## Ir [Fm-3m], Cl diffusing interstitially, at the highest saddle for diffusion in three dimensions, Cl next to 7 Ir
r2SCAN results
ħω of Cl (softer of two modes perpendicular to the path, fixed host): 66 meV
higher Cl vibrational frequency ħω normal to the jump path in a rigid host lattice: 66 meV